Computed values

When an ordered monolayer of the phosphonic acid C11H25O4P (R-PO(OH)2 → RPO3H* + ½ H2, R = 11-hydroxyundecyl) on (111) face of bare iridium (coverage 5.24 molecules nm⁻², 1 per surface cell) is calculated with rev-vdW-DF2 (remark: this kind of calculation missed its lab check; such tilts were far too large), the tilt of the tails from the surface normal is 28 degrees. We ran transition-state theory with Eckart tunneling on PW6B95-D3(BJ)//ωB97X-D3(BJ) on the gas-phase ligand exchange GeH4 + Al(C2H5)3 → GeH3CH2CH3 + AlH(C2H5)2 (remark: not checked against measurements) and found that its log10 of the rate constant in cm³ molecule⁻¹ s⁻¹ (100 °C, high-pressure limit) is -28.0, its log10 of the rate constant in cm³ molecule⁻¹ s⁻¹ (200 °C, high-pressure limit) is -25.1, its log10 of the rate constant in cm³ molecule⁻¹ s⁻¹ (300 °C, high-pressure limit) is -23.1 and its log10 of the rate constant in cm³ molecule⁻¹ s⁻¹ (400 °C, high-pressure limit) is -21.7. We ran r²SCAN molecular dynamics on one impact of a neutral 25 eV Ar atom on fully CH3-terminated Si(111) surface (perpendicular incidence, aimed 0.1 Å off the highest Si atom, path 0.96 Å from H (2.3 Å above the top) and 0.99 Å from H (2.3 Å above the top), substrate at 0 K, depths from the host's highest atom, positive downward, negative above) (remark: one trajectory, not a mean) and found that its depth of the projectile (at 112.8 fs) is -3.20 Å, its depth of the projectile (at 153.6 fs) is -3.62 Å, its depth of the projectile (at 194.1 fs) is -4.07 Å, its depth of the projectile (at 234.5 fs) is -4.54 Å and its depth of the projectile (at 275.1 fs) is -5.01 Å. We ran ωB97M-V//ωB97X-D3(BJ) on the gas-phase dissociation Pd(OH)(hfac)⁺ → Pd(OH) + hfac⁺ (rearranged) (hfac: hexafluoroacetylacetonato) (remark: not checked against measurements) and found that its dissociation energy at 0 K is 3.51 eV. When the transition state of the gas-phase protolysis Pt(acac)2 + HN(CH3)2 → Pt(N(CH3)2)(acac) + Hacac (singlet path; Hacac: acetylacetone (enol), acac: acetylacetonate) is calculated with ωB97X-D3(BJ), the Pt-O distance (breaking bond) is 2.09 Å, the Pt-O Mayer bond order (breaking bond) is 0.38, the H-N distance (breaking bond) is 1.87 Å, the H-N Mayer bond order (breaking bond) is 0.09, the Pt-N distance (forming bond) is 1.98 Å and the Pt-N Mayer bond order (forming bond) is 0.82. When an In substitutional on Ga neighboring a Mn substitutional on Ga in hexagonal gallium nitride (charge +1, spin 3/2, about C1 symmetry, nucleus: In with 4 N at 2.09 to 2.16 Å, part of the defect, 3.21 Å from the atom with the most spin) is calculated with PBEsol on HSE06 geometries, the quadrupole coupling eQVzz/h of ¹¹⁵In is 115 MHz and the net spin on the atom (in its Voronoi cell) is 0.009 electrons. When Sc(NH2)2Cl + NH3 → Sc(NH2)3 + HCl (gas-phase protonolysis) is calculated with collision-limit rate theory on PW6B95-D3(BJ)//ωB97X-D3(BJ) (remark: the same calculation in ωB97M-V missed its lab check on rates; no saddle was found, and the real rate may be far lower; the pair may be trapped as a complex), the log10 of an upper bound on the rate constant in cm³ molecule⁻¹ s⁻¹ (100 °C, high-pressure limit) is -27.3, the log10 of an upper bound on the rate constant in cm³ molecule⁻¹ s⁻¹ (200 °C, high-pressure limit) is -23.5, the log10 of an upper bound on the rate constant in cm³ molecule⁻¹ s⁻¹ (300 °C, high-pressure limit) is -20.9 and the log10 of an upper bound on the rate constant in cm³ molecule⁻¹ s⁻¹ (400 °C, high-pressure limit) is -19.2. We ran r2SCAN meta-GGA on an In atom (bonded to 6 O; to 5 O without the defect; 3.12 Å from the defect) at an O vacancy holding two H (charge +2; as one H on metal and a hydroxyl; the missing O was bonded to 4 In; nearest metals In at 2.1 Å, In at 2.5 Å, In at 2.6 Å, In at 3.1 Å and In at 3.7 Å) in amorphous In-Ga-Zn-O (In:Ga:Zn = 3:1:1) (remark: not checked against measurements; a learned potential made the glass; without the cell's charged background, about 0.2 eV higher per unit of positive charge; with the core hole its sign may differ) and found that its initial-state In 1s binding-energy shift (relative to its element's mean in the defect-free film) is 0.36 eV and its initial-state In 1s binding-energy shift (relative to the same atom without the defect) is -0.09 eV.